Simulation summary

## Cu2Cr3SbSe8 [R-3m], neutral Cu vacancy, 28-atom cell, from the pure elements
DFT (r2SCAN) results
formation energy: 0.80 eV

## La3Ti2N6 [I4/mmm], (101) surface, 11.6 Å film
HISS results
work function: 4.57 eV